Simulation summary

Calculations on a neutral vacant Hg site (Va_Hg) (site 5 of 6) in Hg6Se5Te (#156) (36-atom cell) with r2SCAN yield an average outward movement of the atoms coordinating the defect site of -0.170 Å and a greatest distance moved by any host atom of 0.258 Å. With PBEsol, we obtain for a neutral Zr-on-Hf antisite in HfZrO4 (P21/m) (24-atom cell) an average outward movement of the atoms coordinating the defect site of 0.015 Å and a greatest distance moved by any host atom of 0.016 Å. Calculations on a neutral vacant Mg site (Va_Mg) (7-fold site) in RbMg4ScAs4 (#10) (30-atom cell) with PBEsol yield an average outward movement of the atoms coordinating the defect site of -0.136 Å and a greatest distance moved by any host atom of 0.258 Å. With r2SCAN, we obtain for a neutral vacant Zr site (Va_Zr) in HfTiZr2O8 (#121) (24-atom cell) an average outward movement of the atoms coordinating the defect site of 0.214 Å and a greatest distance moved by any host atom of 0.309 Å. Calculations on a neutral vacant Ga site (Va_Ga) (site 2 of 2) in ordered In0.5Ga0.5N (#156) (32-atom cell) with PBEsol yield an average outward movement of the atoms coordinating the defect site of 0.244 Å and a greatest distance moved by any host atom of 0.260 Å. Calculations on a neutral Fe antisite on the La site (Fe_La) in La2RuFeSi2 (#115) (24-atom cell) with PBE yield an average outward movement of the atoms coordinating the defect site of -0.023 Å and a greatest distance moved by any host atom of 0.138 Å. With PBEsol, we obtain for a neutral vacant Mg site (Va_Mg) in cubic Mg2Ge (24-atom cell) an average outward movement of the atoms coordinating the defect site of 0.033 Å and a greatest distance moved by any host atom of 0.125 Å. Calculations on a neutral vacant N site (Va_N) (next to 4 Nb and 2 Ti) in Ti2NbN3 (#139) (30-atom cell) with PBE yield an average outward movement of the atoms coordinating the defect site of -0.064 Å and a greatest distance moved by any host atom of 0.093 Å.